- La4Rh3/3C-SiC(001) contact: r2SCAN with HSE06 band edges (remark: this method failed its lab check) Schottky barrier height for electrons 0.65 eV, Schottky barrier height for holes 1.58 eV